tungstia (WO3) (space group Im-3, #204), +3.6% shear strain between [001] and [110] by DFT-PBE (remark: doubtful) -> hole effective mass m_h* harmonically averaged over directions 1.896 m_e
silver metasilicate (Ag2SiO3) (space group Cmcm, #63) by DFT-r2SCAN -> hole effective mass m_h* harmonically averaged over directions 1.204 m_e
Al2AsSb (space group P3m1, #156) by RPBE (remark: doubtful: the gap is so narrow that the bands may be inverted) -> hole effective mass m_h* harmonically averaged over directions 0.202 m_e
cubic perovskite KNiF3 (space group Pm-3m), -1.2% uniaxial strain along [110] by mBJ (remark: doubtful) -> hole effective mass m_h* harmonically averaged over directions 8.820 m_e